K6CuSi2O8 (P-1) | r²SCAN | energy above hull 0.0 meV/atom | cohesive energy 4.60 eV/atom | density 2.78 g/cm³
SrRuRhB2 (I-4m2) | r²SCAN | mean interband ε2 from 800 to 2500 nm 3.3
TiFeCo2Ir2Ga2 (P-4m2) | r²SCAN | states at Fermi level with spin-orbit coupling 0.19 per eV per atom
Li2Mn3CrO8 (C2/m) | r²SCAN+U | energy above hull 0.0 meV/atom | density 4.27 g/cm³